Computed values

gaseous Sr(C5Me5)2, name: bis(pentamethylcyclopentadienyl)strontium / binary-encounter-Bethe (BEB) theory on Hartree-Fock orbitals with an ωB97M-V threshold (remark: not checked against measurements) / total cross section for ionization by electron impact at 8 eV 0.919 Å² / total cross section for ionization by electron impact at 10 eV 3.32 Å² / total cross section for ionization by electron impact at 12 eV 5.38 Å² / total cross section for ionization by electron impact at 15 eV 9.71 Å² / total cross section for ionization by electron impact at 20 eV 20.9 Å² / total cross section for ionization by electron impact at 30 eV 36.9 Å²
gaseous TaMeCl, name: chloro(methyl)tantalum / binary-encounter-Bethe (BEB) theory on Hartree-Fock orbitals with an ωB97M-V threshold (remark: not checked against measurements; Hartree-Fock's electronic state may differ from DFT's; a ground state's spin is unsure) / total cross section for ionization by electron impact at 8 eV 0.0924 Å² / total cross section for ionization by electron impact at 10 eV 0.553 Å² / total cross section for ionization by electron impact at 12 eV 1.24 Å² / total cross section for ionization by electron impact at 15 eV 2.79 Å² / total cross section for ionization by electron impact at 20 eV 5.69 Å² / total cross section for ionization by electron impact at 30 eV 9.10 Å²
gaseous Fe(CO)3(SMe2), name: tricarbonyl(dimethyl sulfide)iron / binary-encounter-Bethe (BEB) theory on Hartree-Fock orbitals with an ωB97M-V threshold (remark: not checked against measurements; Hartree-Fock's electronic state may differ from DFT's; a ground state's spin is unsure) / total cross section for ionization by electron impact at 8 eV 0.260 Å² / total cross section for ionization by electron impact at 10 eV 0.717 Å² / total cross section for ionization by electron impact at 12 eV 1.21 Å² / total cross section for ionization by electron impact at 15 eV 2.21 Å² / total cross section for ionization by electron impact at 20 eV 5.20 Å² / total cross section for ionization by electron impact at 30 eV 11.1 Å²
gaseous GaH(OtBu), name: (tert-butoxo)hydridogallium / binary-encounter-Bethe (BEB) theory on Hartree-Fock orbitals with an ωB97M-V threshold (remark: not checked against measurements) / total cross section for ionization by electron impact at 8 eV 0.0278 Å² / total cross section for ionization by electron impact at 10 eV 0.304 Å² / total cross section for ionization by electron impact at 12 eV 0.622 Å² / total cross section for ionization by electron impact at 15 eV 1.78 Å² / total cross section for ionization by electron impact at 20 eV 5.02 Å² / total cross section for ionization by electron impact at 30 eV 9.88 Å²
gaseous HfH3, name: hafnium trihydride / binary-encounter-Bethe (BEB) theory on Hartree-Fock orbitals with an ωB97M-V threshold (remark: not checked against measurements; Hartree-Fock's electronic state may differ from DFT's) / total cross section for ionization by electron impact at 8 eV 0.0390 Å² / total cross section for ionization by electron impact at 10 eV 0.318 Å² / total cross section for ionization by electron impact at 12 eV 0.808 Å² / total cross section for ionization by electron impact at 15 eV 2.17 Å² / total cross section for ionization by electron impact at 20 eV 3.98 Å² / total cross section for ionization by electron impact at 30 eV 5.81 Å²
gaseous Ga(MeCp)Me, name: methyl(methylcyclopentadienyl)gallium / binary-encounter-Bethe (BEB) theory on Hartree-Fock orbitals with an ωB97M-V threshold (remark: not checked against measurements) / total cross section for ionization by electron impact at 8 eV 0.223 Å² / total cross section for ionization by electron impact at 10 eV 1.13 Å² / total cross section for ionization by electron impact at 12 eV 2.26 Å² / total cross section for ionization by electron impact at 15 eV 4.05 Å² / total cross section for ionization by electron impact at 20 eV 8.15 Å² / total cross section for ionization by electron impact at 30 eV 14.1 Å²
gaseous Ge(NMe2)2, name: bis(dimethylamido)germanium / binary-encounter-Bethe (BEB) theory on Hartree-Fock orbitals with an ωB97M-V threshold (remark: not checked against measurements) / total cross section for ionization by electron impact at 8 eV 0.0669 Å² / total cross section for ionization by electron impact at 10 eV 0.619 Å² / total cross section for ionization by electron impact at 12 eV 1.63 Å² / total cross section for ionization by electron impact at 15 eV 3.31 Å² / total cross section for ionization by electron impact at 20 eV 7.29 Å² / total cross section for ionization by electron impact at 30 eV 13.3 Å²
gaseous Ge(vinyl)3, name: trivinylgermanium / binary-encounter-Bethe (BEB) theory on Hartree-Fock orbitals with an ωB97M-V threshold (remark: not checked against measurements) / total cross section for ionization by electron impact at 8 eV 0.257 Å² / total cross section for ionization by electron impact at 10 eV 0.676 Å² / total cross section for ionization by electron impact at 12 eV 1.59 Å² / total cross section for ionization by electron impact at 15 eV 3.69 Å² / total cross section for ionization by electron impact at 20 eV 7.45 Å² / total cross section for ionization by electron impact at 30 eV 13.0 Å²
gaseous Cu(acac)(NCMe), name: (acetonitrile)(acetylacetonato)copper / binary-encounter-Bethe (BEB) theory on Hartree-Fock orbitals with an ωB97M-V threshold (remark: not checked against measurements; its ionization threshold is unsure; Hartree-Fock's electronic state may differ from DFT's) / total cross section for ionization by electron impact at 8 eV 0.281 Å² / total cross section for ionization by electron impact at 10 eV 0.863 Å² / total cross section for ionization by electron impact at 12 eV 1.52 Å² / total cross section for ionization by electron impact at 15 eV 3.03 Å² / total cross section for ionization by electron impact at 20 eV 7.13 Å² / total cross section for ionization by electron impact at 30 eV 14.1 Å²
gaseous OsCp, name: (cyclopentadienyl)osmium / binary-encounter-Bethe (BEB) theory on Hartree-Fock orbitals with an ωB97M-V threshold (remark: not checked against measurements; Hartree-Fock's electronic state may differ from DFT's; a structure keeps a stray imaginary mode) / total cross section for ionization by electron impact at 8 eV 0.818 Å² / total cross section for ionization by electron impact at 10 eV 1.67 Å² / total cross section for ionization by electron impact at 12 eV 3.05 Å² / total cross section for ionization by electron impact at 15 eV 5.08 Å² / total cross section for ionization by electron impact at 20 eV 8.45 Å² / total cross section for ionization by electron impact at 30 eV 13.1 Å²
gaseous SnH2Ph, name: dihydrido(phenyl)tin / binary-encounter-Bethe (BEB) theory on Hartree-Fock orbitals with an ωB97M-V threshold (remark: not checked against measurements) / total cross section for ionization by electron impact at 8 eV 0.0954 Å² / total cross section for ionization by electron impact at 10 eV 0.568 Å² / total cross section for ionization by electron impact at 12 eV 1.61 Å² / total cross section for ionization by electron impact at 15 eV 3.71 Å² / total cross section for ionization by electron impact at 20 eV 7.44 Å² / total cross section for ionization by electron impact at 30 eV 12.7 Å²
gaseous ZrCl(OMe)2, name: chlorodimethoxozirconium / binary-encounter-Bethe (BEB) theory on Hartree-Fock orbitals with an ωB97M-V threshold (remark: not checked against measurements; Hartree-Fock's electronic state may differ from DFT's) / total cross section for ionization by electron impact at 8 eV 0.240 Å² / total cross section for ionization by electron impact at 10 eV 0.593 Å² / total cross section for ionization by electron impact at 12 eV 0.892 Å² / total cross section for ionization by electron impact at 15 eV 2.56 Å² / total cross section for ionization by electron impact at 20 eV 5.76 Å² / total cross section for ionization by electron impact at 30 eV 10.6 Å²
gaseous Nb(OMe), name: methoxoniobium / binary-encounter-Bethe (BEB) theory on Hartree-Fock orbitals with an ωB97M-V threshold (remark: not checked against measurements; Hartree-Fock's electronic state may differ from DFT's) / total cross section for ionization by electron impact at 8 eV 0.499 Å² / total cross section for ionization by electron impact at 10 eV 1.36 Å² / total cross section for ionization by electron impact at 12 eV 2.26 Å² / total cross section for ionization by electron impact at 15 eV 3.67 Å² / total cross section for ionization by electron impact at 20 eV 5.70 Å² / total cross section for ionization by electron impact at 30 eV 8.27 Å²
gaseous V(NEtMe)4, name: tetrakis(ethylmethylamido)vanadium / binary-encounter-Bethe (BEB) theory on Hartree-Fock orbitals with an ωB97M-V threshold (remark: not checked against measurements; Hartree-Fock's electronic state may differ from DFT's) / total cross section for ionization by electron impact at 8 eV 0.325 Å² / total cross section for ionization by electron impact at 10 eV 1.08 Å² / total cross section for ionization by electron impact at 12 eV 2.25 Å² / total cross section for ionization by electron impact at 15 eV 5.55 Å² / total cross section for ionization by electron impact at 20 eV 14.8 Å² / total cross section for ionization by electron impact at 30 eV 29.1 Å²
gaseous Fe(CO)3(NH3), name: amminetricarbonyliron / binary-encounter-Bethe (BEB) theory on Hartree-Fock orbitals with an ωB97M-V threshold (remark: not checked against measurements; Hartree-Fock's electronic state may differ from DFT's) / total cross section for ionization by electron impact at 8 eV 0.285 Å² / total cross section for ionization by electron impact at 10 eV 0.846 Å² / total cross section for ionization by electron impact at 12 eV 1.33 Å² / total cross section for ionization by electron impact at 15 eV 2.00 Å² / total cross section for ionization by electron impact at 20 eV 3.91 Å² / total cross section for ionization by electron impact at 30 eV 8.09 Å²
gaseous GeEt2, name: diethylgermanium / binary-encounter-Bethe (BEB) theory on Hartree-Fock orbitals with an ωB97M-V threshold (remark: not checked against measurements) / total cross section for ionization by electron impact at 8 eV 0.00566 Å² / total cross section for ionization by electron impact at 10 eV 0.649 Å² / total cross section for ionization by electron impact at 12 eV 1.46 Å² / total cross section for ionization by electron impact at 15 eV 2.97 Å² / total cross section for ionization by electron impact at 20 eV 6.41 Å² / total cross section for ionization by electron impact at 30 eV 11.2 Å²
gaseous Si(NMe2)2(NEtMe), name: bis(dimethylamido)(ethylmethylamido)silicon / binary-encounter-Bethe (BEB) theory on Hartree-Fock orbitals with an ωB97M-V threshold (remark: not checked against measurements) / total cross section for ionization by electron impact at 8 eV 0.411 Å² / total cross section for ionization by electron impact at 10 eV 0.943 Å² / total cross section for ionization by electron impact at 12 eV 1.97 Å² / total cross section for ionization by electron impact at 15 eV 4.09 Å² / total cross section for ionization by electron impact at 20 eV 9.98 Å² / total cross section for ionization by electron impact at 30 eV 19.2 Å²
gaseous TaCl3(OEt), name: trichloro(ethoxo)tantalum / binary-encounter-Bethe (BEB) theory on Hartree-Fock orbitals with an ωB97M-V threshold (remark: not checked against measurements; Hartree-Fock's electronic state may differ from DFT's) / total cross section for ionization by electron impact at 8 eV 0.0847 Å² / total cross section for ionization by electron impact at 10 eV 0.323 Å² / total cross section for ionization by electron impact at 12 eV 0.530 Å² / total cross section for ionization by electron impact at 15 eV 2.00 Å² / total cross section for ionization by electron impact at 20 eV 6.43 Å² / total cross section for ionization by electron impact at 30 eV 12.7 Å²
gaseous GaMe(SMe), name: (methanethiolato)(methyl)gallium / binary-encounter-Bethe (BEB) theory on Hartree-Fock orbitals with an ωB97M-V threshold (remark: not checked against measurements) / total cross section for ionization by electron impact at 8 eV 0.106 Å² / total cross section for ionization by electron impact at 10 eV 0.551 Å² / total cross section for ionization by electron impact at 12 eV 1.45 Å² / total cross section for ionization by electron impact at 15 eV 2.95 Å² / total cross section for ionization by electron impact at 20 eV 5.94 Å² / total cross section for ionization by electron impact at 30 eV 9.78 Å²
gaseous Co(C2Me2)(CO)(NO), name: (2-butyne)(carbonyl)(nitrosyl)cobalt / binary-encounter-Bethe (BEB) theory on Hartree-Fock orbitals with an ωB97M-V threshold (remark: not checked against measurements; its ionization threshold is unsure; Hartree-Fock's electronic state may differ from DFT's; spin-contaminated) / total cross section for ionization by electron impact at 8 eV 0.0541 Å² / total cross section for ionization by electron impact at 10 eV 0.279 Å² / total cross section for ionization by electron impact at 12 eV 0.868 Å² / total cross section for ionization by electron impact at 15 eV 1.99 Å² / total cross section for ionization by electron impact at 20 eV 4.67 Å² / total cross section for ionization by electron impact at 30 eV 9.72 Å²
gaseous Zr(NEt2)4, name: tetrakis(diethylamido)zirconium / binary-encounter-Bethe (BEB) theory on Hartree-Fock orbitals with an ωB97M-V threshold (remark: not checked against measurements; Hartree-Fock's electronic state may differ from DFT's) / total cross section for ionization by electron impact at 8 eV 0.206 Å² / total cross section for ionization by electron impact at 10 eV 1.06 Å² / total cross section for ionization by electron impact at 12 eV 2.47 Å² / total cross section for ionization by electron impact at 15 eV 6.73 Å² / total cross section for ionization by electron impact at 20 eV 18.5 Å² / total cross section for ionization by electron impact at 30 eV 36.5 Å²
gaseous BH(NMe3), name: hydrido(trimethylamine)boron / binary-encounter-Bethe (BEB) theory on Hartree-Fock orbitals with an ωB97M-V threshold (remark: not checked against measurements; a ground state's spin is unsure) / total cross section for ionization by electron impact at 8 eV 0.994 Å² / total cross section for ionization by electron impact at 10 eV 1.95 Å² / total cross section for ionization by electron impact at 12 eV 2.68 Å² / total cross section for ionization by electron impact at 15 eV 3.67 Å² / total cross section for ionization by electron impact at 20 eV 6.15 Å² / total cross section for ionization by electron impact at 30 eV 10.1 Å²
gaseous Pd(allyl)(NH2), name: (allyl)(amido)palladium / binary-encounter-Bethe (BEB) theory on Hartree-Fock orbitals with an ωB97M-V threshold (remark: not checked against measurements; Hartree-Fock's electronic state may differ from DFT's) / total cross section for ionization by electron impact at 8 eV 0.0243 Å² / total cross section for ionization by electron impact at 10 eV 0.492 Å² / total cross section for ionization by electron impact at 12 eV 1.13 Å² / total cross section for ionization by electron impact at 15 eV 2.68 Å² / total cross section for ionization by electron impact at 20 eV 5.70 Å² / total cross section for ionization by electron impact at 30 eV 10.2 Å²
gaseous Ru(MeCp)H, name: hydrido(methylcyclopentadienyl)ruthenium / binary-encounter-Bethe (BEB) theory on Hartree-Fock orbitals with an ωB97M-V threshold (remark: not checked against measurements; Hartree-Fock's electronic state may differ from DFT's) / total cross section for ionization by electron impact at 8 eV 0.199 Å² / total cross section for ionization by electron impact at 10 eV 0.770 Å² / total cross section for ionization by electron impact at 12 eV 2.05 Å² / total cross section for ionization by electron impact at 15 eV 4.15 Å² / total cross section for ionization by electron impact at 20 eV 8.18 Å² / total cross section for ionization by electron impact at 30 eV 14.0 Å²